DFT results

compound  symmetry  case  method  remark  result
sinoite (Si2N2O)  -  C_{N}–C_{N} center, lowest-energy structure taken separately for each charge  DD-r²SCAN  the supercell may bias an open shell's anisotropy; not checked against measurements  lowest principal value of the elastic dipole (positive if it expands the crystal) (charge -1, Fermi level at the valence band top) 7.6 eV; middle principal value of the elastic dipole (positive if it expands the crystal) (charge -1, Fermi level at the valence band top) 10.4 eV; highest principal value of the elastic dipole (positive if it expands the crystal) (charge -1, Fermi level at the valence band top) 15.2 eV
c-BN  -  K_{i} defect, at the energy minimum of the migration path  DFT (PBEsol)  a rival form or path lies close; not checked against measurements  lowest principal value of the elastic dipole (positive if it expands the crystal) (charge +1, Fermi level at the valence band top) 19.1 eV; middle principal value of the elastic dipole (positive if it expands the crystal) (charge +1, Fermi level at the valence band top) 19.1 eV; highest principal value of the elastic dipole (positive if it expands the crystal) (charge +1, Fermi level at the valence band top) 96.5 eV
zinc-blende GaAs  F-43m  Mg on Ga's site next to O on As's site, in its lowest form at each charge  DD-r²SCAN  -  lowest principal value of the elastic dipole (positive if it expands the crystal) (charge -2, Fermi level at the valence band top) -11.7 eV; middle principal value of the elastic dipole (positive if it expands the crystal) (charge -2, Fermi level at the valence band top) -10.7 eV; highest principal value of the elastic dipole (positive if it expands the crystal) (charge -2, Fermi level at the valence band top) 2.8 eV
wurtzite ZnO  P63mc  Cu_{Zn}–S_{O} center, lowest-energy structure taken separately for each charge  DD-r²SCAN  not checked against measurements  lowest principal value of the elastic dipole (positive if it expands the crystal) (charge +2, Fermi level at the valence band top) 15.3 eV; middle principal value of the elastic dipole (positive if it expands the crystal) (charge +2, Fermi level at the valence band top) 23.0 eV; highest principal value of the elastic dipole (positive if it expands the crystal) (charge +2, Fermi level at the valence band top) 24.8 eV
diamond-cubic Ge  Fd-3m  Bi_{Ge}–In_{Ge} center, lowest-energy structure taken separately for each charge  DD-r²SCAN  -  lowest principal value of the elastic dipole (positive if it expands the crystal) (charge 0) 11.6 eV; middle principal value of the elastic dipole (positive if it expands the crystal) (charge 0) 12.8 eV; highest principal value of the elastic dipole (positive if it expands the crystal) (charge 0) 12.8 eV
4H-SiC  -  Al_{Si}–N_{C} center, lowest-energy structure taken separately for each charge  HSE06 hybrid DFT  not checked against measurements  lowest principal value of the elastic dipole (positive if it expands the crystal) (charge 0) -0.3 eV; middle principal value of the elastic dipole (positive if it expands the crystal) (charge 0) 0.8 eV; highest principal value of the elastic dipole (positive if it expands the crystal) (charge 0) 1.6 eV
alpha-Al2O3  -  Hf_{Al}–Y_{Al} center, lowest-energy structure taken separately for each charge  DD-r²SCAN  the supercell may bias an open shell's anisotropy; not checked against measurements  lowest principal value of the elastic dipole (positive if it expands the crystal) (charge 0) 30.8 eV; middle principal value of the elastic dipole (positive if it expands the crystal) (charge 0) 50.2 eV; highest principal value of the elastic dipole (positive if it expands the crystal) (charge 0) 50.2 eV
alpha-quartz SiO2  P3221  Ga_{Si}–K_{i} center, lowest-energy structure taken separately for each charge  DD-r²SCAN  depends on the cell's size; not checked against measurements  lowest principal value of the elastic dipole (positive if it expands the crystal) (charge 0) 6.9 eV; middle principal value of the elastic dipole (positive if it expands the crystal) (charge 0) 8.6 eV; highest principal value of the elastic dipole (positive if it expands the crystal) (charge 0) 16.0 eV